DFT results

Within hybrid DFT (HSE06), a vanadium atom occupying a Ga lattice site in Ga1 In1 O4 Zn1 (space group P2/m, #10) (ordered cation arrangement, net magnetization 1 μB (q = +1), 2 μB (q = 0)) (remark: such values missed their lab check) is found to have a relaxation energy (charge +1, from the geometry of charge 0) of 1.21 eV, a Huang Rhys factor (charge +1, from the geometry of charge 0) of 33, an effective phonon energy (charge +1, along the +1/0 configuration coordinate) of 33 meV, a relaxation energy (charge 0, from the geometry of charge +1) of 1.27 eV, a Huang Rhys factor (charge 0, from the geometry of charge +1) of 36 and an effective phonon energy (charge 0, along the +1/0 configuration coordinate) of 31 meV.